Simulation summary

Q: What does r2SCAN give for Li₂CuP [F4̄3m, no. 216]?
A: The density is 3.80 g/cm³, the energy above competing phases is 78 meV/atom and the cohesive energy is 3.17 eV/atom.